DFT results

At the DD-PBE0 level, tetragonal YCu2BiO2Se2 in P4mm, tetragonal shows a calculated largest eigenvalue gap in the neighborhood of the Fermi level of 1.131 eV and a calculated HOMO-LUMO energy gap ΔEHL of 1.131 eV. At the DD-r2SCANH level, Ir at the Al position in orthorhombic magnesium aluminium oxide (MgAl2O4) in Cmcm, orthorhombic (on 1 of 12 sublattice sites) shows a calculated largest eigenvalue gap in the neighborhood of the Fermi level of 6.828 eV and a calculated HOMO-LUMO energy gap ΔEHL of 6.828 eV. According to r²SCAN, a neutral Cu vacancy in monoclinic YCuSe2 in P21/c, monoclinic (simulation box of 32 atoms) has a calculated largest eigenvalue gap in the neighborhood of the Fermi level of 1.343 eV and a calculated HOMO-LUMO energy gap ΔEHL of 0.000 eV. At the GGA-PBEsol level, S at the Br position in rhombohedral CsO3Br in R3m, rhombohedral (on 1 of 9 sublattice sites) (remark: doubtful) shows a calculated largest eigenvalue gap in the neighborhood of the Fermi level of 2.118 eV. According to HSE, P at the Si position (site 2 of 8) in monoclinic SnGe2Si4 in C2, monoclinic (on 1 of 16 sublattice sites) has a calculated largest eigenvalue gap in the neighborhood of the Fermi level of 0.321 eV and a calculated HOMO-LUMO energy gap ΔEHL of 0.000 eV. At the SCAN0 level, a neutral Se vacancy (site 2 of 5) in monoclinic K2Y4Cu4Se9 in C2/m, monoclinic (simulation box of 38 atoms) shows a calculated largest eigenvalue gap in the neighborhood of the Fermi level of 2.508 eV and a calculated HOMO-LUMO energy gap ΔEHL of 2.508 eV. At the HSE level, monoclinic Mg2Cd3Se2Te3 in Cm, monoclinic shows a calculated largest eigenvalue gap in the neighborhood of the Fermi level of 1.900 eV and a calculated HOMO-LUMO energy gap ΔEHL of 1.900 eV. At the GGA-PBEsol level, Sc substituting for Hf in vacancy-ordered double perovskite Rb2HfCl6 in Fm-3m (1 in 4) shows a calculated largest eigenvalue gap in the neighborhood of the Fermi level of 3.908 eV and a calculated HOMO-LUMO energy gap ΔEHL of 0.000 eV. At the HSE level, S at the O position (site 3 of 4) in triclinic Ge3PO4F3 in P1, triclinic (with 6.25% sulfur) shows a calculated largest eigenvalue gap in the neighborhood of the Fermi level of 4.874 eV and a calculated HOMO-LUMO energy gap ΔEHL of 4.874 eV. According to HSE, As at the Te position (site 4 of 4) in monoclinic Ge8SSe3Te4 in Pm, monoclinic (on 1 of 8 sublattice sites) has a calculated largest eigenvalue gap in the neighborhood of the Fermi level of 0.575 eV and a calculated HOMO-LUMO energy gap ΔEHL of 0.000 eV. According to GGA-PBEsol, Al substituting for Zn (site 6 of 8) in Zn8S3Te5 in Pm (1 in 16) has a calculated largest eigenvalue gap in the neighborhood of the Fermi level of 0.614 eV and a calculated HOMO-LUMO energy gap ΔEHL of 0.000 eV. According to HSE, C substituting for N in ZnTa2N4 in Fd-3m (1 in 32) has a calculated largest eigenvalue gap in the neighborhood of the Fermi level of 1.415 eV and a calculated HOMO-LUMO energy gap ΔEHL of 0.000 eV. At the r²SCAN level, Sn at the Sc position in monoclinic YScAl2N4 in P2/m, monoclinic (on 1 of 4 sublattice sites) shows a calculated largest eigenvalue gap in the neighborhood of the Fermi level of 1.389 eV and a calculated HOMO-LUMO energy gap ΔEHL of 0.000 eV. At the GW (G0W0@r2SCAN) level, tetragonal NaMgSb in P4/nmm, tetragonal shows a calculated largest eigenvalue gap in the neighborhood of the Fermi level of 1.781 eV and a calculated HOMO-LUMO energy gap ΔEHL of 1.781 eV. At the evGW0@r2SCAN level, Ru substituting for Fe in ZrTiFe2Ir2Al2 in P-4m2 (1 in 8) shows a calculated largest eigenvalue gap in the neighborhood of the Fermi level of 0.896 eV and a calculated HOMO-LUMO energy gap ΔEHL of 0.896 eV. According to HISS, O at the F position in trigonal sodium hexafluorostannate(IV) (Na2SnF6) in P-31m, trigonal (on 1 of 36 sublattice sites) has a calculated largest eigenvalue gap in the neighborhood of the Fermi level of 5.656 eV, a calculated HOMO-LUMO energy gap ΔEHL of 5.656 eV, a net spin magnetization integrated over the cell of 1 μB and a maximum local spin moment of 0.872 μB.